Simulation summary

| crystal | space group | case | functional | remark | result |
|---|---|---|---|---|---|
| ordered Hf₀.₅Zr₀.₅O₂ | Pc, No. 7 | magnesium–carbon complex (Mg_Hf–C_O), atomically ordered alloy, global-minimum geometry for each charge state q | HSE06 | not checked against measurements | defect relaxation volume in charge state -1 at E_F = E_VBM 5.9 Å³; Ω_rel for q = -1 with E_F at the conduction-band minimum 4.1 Å³ |
| vacancy-mediated diffusion of substitutional S paired with a vacancy on the Ir sublattice along the Σ3 (112)[11̄0] symmetric tilt boundary of CsCl-type IrAl | - | - | PBEsol | not checked against measurements; a lower path may exist | migration barrier along [11̄0] 3.86 eV |
| clean Rh(111) | - | ordered monolayer of the thiol C11H24S (R-SH → RS* + ½ H2, R = undecyl) | optB88-vdW on rev-vdW-DF2 geometries | this kind of calculation missed its lab check | optimal packing density among 4.02, 4.6 and 5.36 (lowest energy per molecule) 4.02 molecules/nm² |
| (0001) surface of fluorinated α-Al₂O₃, 15.3 F atoms/nm² | - | ligand transfer F* + GaCl3 → Cl* + GaFCl2, which hands Cl to a top Al atom (originally bonded to 3 O and 3 F), surface unit cell of 1.37 nm² | HSE06-D3(BJ)//r²SCAN+rVV10 | not checked against measurements; a surface atom is also pulled from its site; the product has a lower form | energy change of reaction, separated reactants to products after desorption 3.13 eV; product desorption energy 1.53 eV |
| a 3-atom Sb cluster on bare θ-TaN(0001), ending in Ta | - | lowest flat-lying form | PBEsol | - | smallest Sb-Sb separation within the cluster 3.36 Å; shortest interatomic distance to Ta in the surface 2.79 Å; q_B(cluster) -1.25 e; cluster-projected net spin moment, Hirshfeld scheme 0.0 μB; cluster–support adhesion energy, E_adh (gas-phase cluster fixed in the adsorbed geometry as reference, positive for binding) 12.87 eV |
| BCl3 adsorbed on bare Re(0001) | - | coverage 0.95 per nm², reacted: split into BCl2 (on Re) and Cl (on Re), 1 B-Cl bond opened | vdW-DF2 | the same calculation in r2SCAN+rVV10 missed its lab check; other products may be lower | reactive adsorption energy from the gas (negative if exothermic) -1.08 eV |
| isolated Hf atom adsorbed at the B-type ledge of Ag(111) (triangular microfacet geometry) | - | - | PBEsol | the same calculation in r2SCAN+rVV10 missed its lab check on barriers; the adatom is metastable, as it's lower once it enters or rearranges the surface | upper-terrace diffusion barrier (hopping) 0.025 eV; hop barrier for an adatom attached at the step's foot, moving along the step 0.350 eV; barrier for adatom descent by rolling over the step edge, from the upper-edge site 0.941 eV; ESB for a descending hop (descent transition state relative to terrace transition state) 0.916 eV; exchange barrier for interlayer transport down the step, measured from the upper-edge site 0.046 eV; ESB for descent by exchange (descent transition state relative to terrace transition state) 0.021 eV |
| surface reaction SiH(CH₃)₃* → Si(CH₃)₃* + H* over Ir(111) in the presence of 3.1 adsorbed acac groups per nm² | - | 1.61 nm² cell, acac: acetylacetonate | harmonic transition-state theory on RPBE//rev-vdW-DF2 | the layer has a lower arrangement that the search missed; the barrier may be too high, as the path starts above the reactants' lowest state; the layer rearranges into a higher form than its reference, and a lower one may exist; the search may have missed a lower arrangement of the layer; may be too fast, as any rise to the separated fragments isn't counted | log10 of the reactive sticking probability at 300 °C, assuming no blocking by the layer -36.9 |
| otherwise Cl-covered Si(001)-2×1 | - | reaction Si2Cl6(g) → Si2Cl5* + Cl* (dissociative adsorption) at the two atoms of one dimer (bare Si and bare Si), 2.36 nm² cell | r²SCAN+rVV10 | this method missed its lab check on barriers | transition-state energy above the adsorbed reactants 0.53 eV; saddle-point energy relative to the reactant asymptote -0.12 eV; reverse barrier height 2.08 eV; maximum cumulative rise in energy from any state to a later one on the reaction profile, net of any dips 0.53 eV |
| the reaction Ru(cyclo[CH2CHCHCHCHCH])* → Ru* + cyclo[CH2CHCHCHCHCH]* on Ru(10-15) precovered with 11.8 O per nm² | - | 1.35 nm² cell | harmonic transition-state theory on rev-vdW-DF2 | this method missed its lab check on clean surfaces' barriers; the layer rearranges into a higher form than its reference, and a lower one may exist; the barrier may be too high, as the path starts above the reactants' lowest state; the search may have missed a lower arrangement of the layer; a lower path may have been missed; only an estimate, as no saddle converged | log10 of the forward rate constant in s⁻¹ at 200 °C -4.3; log10 of the forward rate constant in s⁻¹ at 300 °C -1.3; log10 of the forward rate constant in s⁻¹ at 400 °C 0.8 |
| zincblende GaP | F4̄3m, No. 216 | zinc–zinc complex (Zn_Ga–Zn_Ga), charge -1, spin 1/2, about C2v symmetry, nucleus: Zn with 4 P at 2.35 to 2.39 Å, part of the defect, 2.39 Å from the atom with the most spin, mean of 2 alike | r²SCAN on HSE06 geometries | probably depends on the cell's size; the isotropic part lacks core polarization | ⁶⁷Zn isotropic hyperfine interaction A_iso -10.6 MHz; b(⁶⁷Zn) (hyperfine convention A∥ = a + 2b) 3.05 MHz |
| AlH3(N(CH3)3) adsorbed on Al-terminated RuAl(100) precovered with 7.4 CO per nm² | - | 1.07 nm² surface supercell | r²SCAN+rVV10//rev-vdW-DF2 | the same calculation in rev-vdW-DF2 missed its lab check on clean surfaces | energy of adsorption (negative = exothermic) -2.72 eV; ΔΔE_ads vs. clean surface (positive = weaker binding) -0.39 eV |
| ZnS | F4̄3m, No. 216 | O_S at the Zn core of the 30° Shockley partial dislocation, Burgers vector 1/6⟨112⟩, line along ⟨110⟩, glide plane (111), core structure: glide set, unreconstructed, one defect per 15.2 Å of line | r2SCAN | not checked against measurements | (0/-2) transition level above the bulk valence band maximum for the defect at the dislocation core 1.80 eV |
| hydroxylated (111) face of MgO with bromine in place of 3.3 of the original 13.1 bridge-bonded OH groups per square nanometer | - | removal of one surface atom as MgBr2(g), surface unit cell of 0.92 nm² | HSE06//r²SCAN+rVV10 | not checked against measurements; an upper bound | energy required for removal at the least strongly held site found, any ligands being taken from the surface 4.45 eV |
| amorphous phase of In-Ga-Zn-O with 1:2:1 cation stoichiometry | - | O atom (bonded to 2 Ga and 1 Zn at 1.83 to 1.94 Å), pristine structure from quench run 6 | LAK on r²SCAN geometries | such values missed their lab check; a learned potential made the glass | ¹⁷O quadrupolar coupling constant C_Q 3.81 MHz |
| an O vacancy near the interface of amorphous Al2O3 on amorphous SiO2 | - | 6.1 Å into the amorphous SiO2 from interface 1, total charge 0, reaction: among the atoms of Si-Si + a free H atom, a step that forms Si-H | r²SCAN+rVV10 | one path at one site in one model; may include a change elsewhere in the stack; the start is hardly a minimum; not checked against measurements | initial-state total energy relative to the neutral site and atomic H in vacuum -0.14 eV |
| GeSe in non-crystalline form | - | reaction Ge-Se + HCl → Ge-Cl + H-Se of one molecule with one Ge-Se bond, for a single 2.41 Å bond selected for its low transition-state energy, attacked Ge coordinated by 1 Se and 3 Ge, leaving Se by 2 Ge, Ge–Se–Ge angle 113° | rev-vdW-DF2 on r²SCAN+rVV10 geometries | not checked against measurements; a learned potential made the glass | encounter complex energy relative to the infinitely separated molecule and glass -0.56 eV |
| gas-phase abstraction Pt(CH3)2(cod) + O → Pt(CH2)(CH3)(cod) + OH | - | cod: 1,5-cyclooctadiene | PW6B95-D3(BJ)//ωB97X-D3(BJ) | the same calculation in ωB97M-V missed its lab check on transition metals' reaction enthalpies | reaction enthalpy ΔH_r (298 K) -25.3 kJ/mol |
| additional O atom in a-TaB₂ | - | mean of the supercells, without zero-point correction | RPBE on rescaled r²SCAN geometries | not checked against measurements; a most stable site has a host atom moved to another place, and a lower one may have been missed; a learned potential made the glass | dissolution energy per atom from gaseous triplet O₂ at the most stable site -1.88 eV |
| clean Mo(110) | - | surface Mo atom (bonded to 10 Mo, and to 2 C of the adsorbate; level with the adsorbate-free surface's top heavy atom; one of 2 alike) beside intact adsorbed HfCp(NMe2)3, areal coverage of 0.89 per square nanometer | r²SCAN ΔSCF on r²SCAN+rVV10 geometries | its lab check passed, but had no case like this; partly dissociated, with a bond stretched by over 18% | Mo 3d5/2 core-level binding energy relative to E_F (calibrated against one experimental peak) 227.60 eV; E_B(Mo 3d5/2) − E_B(substrate Mo 3d5/2) -0.30 eV; initial-state Mo 3d5/2 chemical shift referenced to the substrate signal -0.26 eV; ΔBE_final(Mo 3d5/2) vs. substrate peak -0.04 eV |
| aqueous-phase reaction of HF plus HCl with the low-k SiCOH model cluster Si(OSiH₃)(CH₃)₂–OSiH₃ that breaks the Si–O bond | - | 3 extra explicit H2O, [preassociated etchant] = 1 M, associative mechanism | PBE0-D3(BJ)/SMD//B3LYP-D4 | this method missed its lab check | activation free energy at 25 °C (largest rise from the reactants or any earlier minimum) 83.5 kJ/mol; log10 of the Eyring rate constant per bond (s⁻¹) at 25 °C and 1 M preassociated etchant -1.8 |
| dimerized (100) face of Si₀.₅Ge₀.₅, each dimer carrying OH on its silicon atom and H on its germanium atom, with the OH groups zigzagging from side to side along the row | - | Al atom (in C5H13AlO; bonded to 2 C and O, and to O of the surface) of reacted AlMe2(OiPr) (turned into C5H14AlO2 (with OH from the slab, on Si)), areal coverage of 0.82 per square nanometer | r²SCAN ΔSCF on r²SCAN+rVV10 geometries | its lab check passed, but had no case like this; one random arrangement of the alloy; its calibration, in a metal, may not carry over; other products may be lower | Al 2p3/2 core-level binding energy (CLBE, from the surface's pre-adsorption vacuum level, aligned to one measured peak) 77.65 eV |
| amorphous In-Ga-Zn oxide (In:Ga:Zn = 4:1:1) | - | Zn atom (bonded to 4 O; 3.85 Å from the defect) at interstitial H (charge -1; as H on metal; nearest metals In at 1.8 Å, Zn at 2.0 Å, In at 2.6 Å, Ga at 3.0 Å and Ga at 3.2 Å) | r2SCAN | not checked against measurements; a learned potential made the glass; usually not the lowest form at this charge; without the cell's charged background, about 0.2 eV higher per unit of positive charge; with the core hole its sign may differ | initial-state ΔBE(Zn 1s) vs. the Zn mean in the defect-free film 0.30 eV; initial-state contribution to the Zn 1s binding energy shift, referenced to the same atom with no defect present -0.04 eV |
| gaseous W(CO)2(NO) | - | name: dicarbonyl(nitrosyl)tungsten | binary-encounter-Bethe (BEB) theory on G0W0 levels//ωB97X-D3(BJ) | not checked against measurements | peak electron-impact TICS 16.2 Å²; electron impact energy at maximum σ_ion 80 eV |